{"compound": "amorphous Ge33As15Ga12S40", "method": "r2SCAN+D3", "remark": "a learned potential made the glass", "formation energy [eV/atom]": -0.232}
{"compound": "(ZnO)₀.₄₆₂(GeO₂)₀.₃₀₈(WO₃)₀.₂₀₅(In₂O₃)₀.₀₂₆ glass", "method": "r²SCAN", "remark": "a learned potential made the glass", "static dielectric constant": 11.3}
{"compound": "Si₀.₈₅Mg₀.₁₅O₀.₇₄N₀.₇₄ glass", "method": "r²SCAN", "remark": "a learned potential made the glass", "static dielectric constant": 7.01}
{"compound": "amorphous Ca50La50", "method": "r²SCAN", "remark": "a learned potential made the glass", "density [g/cm³]": 3.710, "mean coordination": 12.3, "mean bond length [Å]": 3.854, "formation energy [eV/atom]": 0.108}
{"compound": "amorphous Ti90Zn10 oxide", "method": "r2SCAN+rVV10", "remark": "a learned potential made the glass", "density [g/cm³]": 4.109, "Young's modulus [GPa]": 120, "mean coordination of the cations": 5.63, "mean bond length [Å]": 1.946, "formation energy [eV/atom]": -3.17}
{"compound": "(SiO₂)₀.₆₈₄(Al₂O₃)₀.₁₉₁(P₂O₅)₀.₁₂₅ glass", "method": "r2SCAN+rVV10", "remark": "a learned potential made the glass", "density [g/cm³]": 2.404, "Young's modulus [GPa]": 70.0, "mean coordination of the cations": 4.05, "mean bond length [Å]": 1.649, "formation energy [eV/atom]": -2.88}
{"compound": "amorphous Ga20Ge18S50Se12", "method": "r2SCAN+rVV10", "remark": "a learned potential made the glass", "density [g/cm³]": 3.429, "Young's modulus [GPa]": 28.1, "mean coordination": 2.94, "mean bond length [Å]": 2.301, "formation energy [eV/atom]": -0.460}
{"compound": "amorphous B65C35 at 2.407 g/cm³", "method": "r2SCAN+rVV10", "remark": "a learned potential made the glass", "Young's modulus [GPa]": 324, "mean coordination": 4.50, "mean bond length [Å]": 1.684, "formation energy [eV/atom]": 0.298, "pressure [GPa]": -3.1}
{"compound": "Ge₂₀As₅Te₃₀S₄₅ glass", "method": "r2SCAN with HSE06's shift", "remark": "a learned potential made the glass", "refractive index at 1550 nm": 2.778}
{"compound": "As₅Se₆₈S₂₇ glass", "method": "r2SCAN+rVV10", "remark": "a learned potential made the glass", "density [g/cm³]": 3.656, "Young's modulus [GPa]": 10.5, "mean coordination": 2.04, "mean bond length [Å]": 2.289, "formation energy [eV/atom]": 0.0895}
{"compound": "Si₈As₂₇Te₃₀Se₃₅ glass", "method": "r2SCAN with HSE06's shift", "remark": "a learned potential made the glass", "refractive index at 1550 nm": 3.296}
{"compound": "amorphous C45B26N24Si5 at 2.987 g/cm³", "method": "r²SCAN", "remark": "a learned potential made the glass", "static dielectric constant": 9.51}
{"compound": "(TiO₂)₀.₆₆₇(SiO₂)₀.₂₅₈(Ta₂O₅)₀.₀₇₅ glass", "method": "r2SCAN+rVV10", "remark": "a learned potential made the glass", "density [g/cm³]": 4.085, "Young's modulus [GPa]": 107, "mean coordination of the cations": 5.09, "mean bond length [Å]": 1.868, "formation energy [eV/atom]": -3.14}
{"compound": "amorphous Ge35Te50S15", "method": "r²SCAN", "remark": "a learned potential made the glass", "static dielectric constant": 21.7}
{"compound": "Ga₁₅Ge₂₉Se₅₆ glass", "method": "a learned potential", "density [g/cm³]": 4.651, "number density [atoms/nm³]": 36.98, "mean coordination": 3.047}
{"compound": "glassy Co₈₇P₁₃", "method": "r²SCAN", "remark": "a learned potential made the glass", "density [g/cm³]": 8.405, "mean coordination": 12.2, "mean bond length [Å]": 2.489, "formation energy [eV/atom]": -0.0192}
{"compound": "B₅₅C₃₅N₁₀ glass (density 3.082 g/cm³)", "method": "r²SCAN", "remark": "a learned potential made the glass", "static dielectric constant": 14.0}
{"compound": "Si₁₉Te₅₀S₃₁ glass", "method": "r2SCAN with HSE06's shift", "remark": "a learned potential made the glass; this method failed a lab check: Tauc gap, between like materials", "calculated Tauc gap [eV]": 0.920}
{"compound": "Ge₃₀Te₂₀Se₅₀ glass (at.%)", "method": "r2SCAN with HSE06's shift", "remark": "a learned potential made the glass", "refractive index at 1550 nm": 2.811}
{"compound": "(TiO₂)₀.₅₇₅(Ta₂O₅)₀.₁₄₉(ZrO₂)₀.₂₇₆ glass", "method": "r2SCAN+rVV10", "remark": "a learned potential made the glass", "density [g/cm³]": 5.555, "Young's modulus [GPa]": 121, "mean coordination of the cations": 6.01, "mean bond length [Å]": 2.014, "formation energy [eV/atom]": -3.30}
{"compound": "B₆₂N₃₈ glass (density 2.147 g/cm³)", "method": "r²SCAN", "remark": "a learned potential made the glass", "static dielectric constant": 8.28}
{"compound": "amorphous Si30Te50Se20", "method": "r2SCAN+rVV10", "remark": "a learned potential made the glass", "density [g/cm³]": 4.238, "Young's modulus [GPa]": 16.1, "mean coordination": 2.62, "mean bond length [Å]": 2.488, "formation energy [eV/atom]": -0.0944}
{"compound": "Si₀.₉₁Al₀.₀₉O₁.₂₃₅N₀.₄₈ glass", "method": "r²SCAN", "remark": "a learned potential made the glass", "static dielectric constant": 5.86}
{"compound": "amorphous Zr83Si17 oxide", "method": "r2SCAN with HSE06's shift", "remark": "a learned potential made the glass", "calculated Tauc gap [eV]": 5.27, "refractive index at 633 nm": 2.086}
{"compound": "Si₀.₈₅Al₀.₁₅O₁.₄N₀.₃₅ glass", "method": "r2SCAN with HSE06's shift", "remark": "a learned potential made the glass", "calculated Tauc gap [eV]": 5.63, "refractive index at 633 nm": 1.622}
{"compound": "amorphous Si83P17 oxide", "method": "r2SCAN+rVV10", "remark": "a learned potential made the glass", "density [g/cm³]": 2.329, "Young's modulus [GPa]": 60.8, "mean coordination of the cations": 4.02, "mean bond length [Å]": 1.611, "formation energy [eV/atom]": -2.82}
{"compound": "Si₂₁B₂₅C₄₀N₁₄ glass (at.%, density 2.907 g/cm³)", "method": "r²SCAN", "remark": "a learned potential made the glass", "static dielectric constant": 14.0}
{"compound": "Ge₃₇As₆Te₅₇ glass", "method": "r2SCAN with HSE06's shift", "remark": "a learned potential made the glass", "refractive index at 1550 nm": 4.819}
{"compound": "Ge₂₅Sb₃₈Te₃₇ glass", "method": "r2SCAN with HSE06's shift", "remark": "a learned potential made the glass", "refractive index at 1550 nm": 5.304}
{"compound": "La₀.₇Zr₀.₃O₁.₀₀₄N₀.₄₃ glass", "method": "r2SCAN+rVV10", "remark": "a learned potential made the glass", "density [g/cm³]": 5.917, "Young's modulus [GPa]": 82.2, "mean coordination of the cations": 5.85, "mean bond length [Å]": 2.383, "formation energy [eV/atom]": -3.00}
{"compound": "Si₀.₅₆Y₀.₃Al₀.₁₄O₁.₃₃₉N₀.₂₉₄ glass", "method": "r2SCAN+rVV10", "remark": "a learned potential made the glass", "density [g/cm³]": 3.531, "Young's modulus [GPa]": 112, "mean coordination of the cations": 4.79, "mean bond length [Å]": 1.957, "formation energy [eV/atom]": -2.90}
{"compound": "Al₀.₅Si₀.₅O₁.₅₉₇N₀.₁₀₂ glass", "method": "r2SCAN+rVV10", "remark": "a learned potential made the glass", "density [g/cm³]": 2.715, "Young's modulus [GPa]": 109, "mean coordination of the cations": 4.21, "mean bond length [Å]": 1.727, "formation energy [eV/atom]": -2.91}